First-principles data

Br₂Na₄O (I4/mmm) | DFT (r2SCAN) | static permittivity: 8.2
disodium hydrogen phosphate (Na₂HPO₄) (P2₁/c) | DFT (r2SCAN) | static permittivity: 6.4
BGSe (BaGa₄Se₇) (Pc) | r2SCAN and r2SCAN+rVV10 | static permittivity: 13.3
Sm2Be2GeO7 (P-421m) | DFT (r2SCAN) | static permittivity: 11.3
barium zirconate (BaZrO₃) (I4/mcm) | DFT (r2SCAN) | static permittivity: 53.2; vs lab value: BaZrO3 (perovskite, Pm-3m): static permittivity = 40 (ceramic)
Al₆B₃H₄Mg₃NaO₃₁Si₆ (R3m) | DFT (r2SCAN) | static permittivity: 6.5
ErO₆RhSr₃ (R3̄c) | DFT (r2SCAN) | static permittivity: 13.1
Ca₂O₈Sn₃ (C2/m) | DFT (r2SCAN) | static permittivity: 9.0
O₇TaY₃ (P1̄) | DFT (r2SCAN) | static permittivity: 25.7
Ru₂SiTi (Fm3̄m) | DFT (r2SCAN) | static permittivity: 53.9
B₆O₁₈Sr₇Zr (R3̄) | DFT (r2SCAN) | static permittivity: 10.8
chromium triiodide (CrI₃) (R3̄) | r2SCAN+U+rVV10 and HSE06 | static permittivity: 6.6